First-principles data

triclinic ordered Zr₀.₅Ti₁.₅B (P1̄, No. 2), (100)-plane biaxial strain: -0.75%
functional: HSE06
calculated Eg: 0.0 eV

tetragonal Zr₂CrAg (P4/mmm, No. 123), at the lattice parameters of Zr₂MoAg
functional: r²SCAN
mean nearest-neighbor separation: 2.886 Å
average nearest-neighbor distance at the 8-coordinate Cr site: 2.834 Å

rhombohedral In₄Ga₂AlP₇ (R3m, No. 160), uniaxial strain ∥ [11̄00]: +1%, transverse dimensions constant
functional: PBEsol
electron effective mass: 0.09 m_0

hexagonal PuI₃ (plutonium triiodide) (P6₃/m, No. 176)
functional: LDA+U
maximum local spin moment: 5.239 μ_B